Simulation summary

compound	case	method	remark	forward reaction barrier from the adsorbed state [eV]
hydroxylated α-cristobalite SiO<sub>2</sub>(101) with 4.9 single silanols per nm²	reaction O-InEt2* + O3 → O-InEt(OOOEt)* (oxidant's insertion; following O-H* + InEt3 → O-InEt2* + C2H6; the grafted In is bonded to one O and one OH of the surface), 1.63 nm² surface cell	rev-vdW-DF2//r²SCAN+rVV10	not checked against measurements; an electron probably moves on adsorption; its electronic state is in doubt; one determinant describes ozone poorly; the surface has already gained unpaired spins	0.04